Computed values

V2S3 (space group R-3c), at 6 GPa by r²SCAN -> calculated VBM–CBM gap 0.0 eV
SnGa2MgN4 (space group Pmm2) by PET-MAD-S 1.6 (machine-learned potential) -> atomic volume 13 A^3/atom
MgLi2SnSe3Te (space group Cm) by r²SCAN -> average distance from the Li site to its 4 nearest neighbors 2.592 angstrom
Hf3C2O (space group P-3m1) by LDA -> atomic volume 12 A^3/atom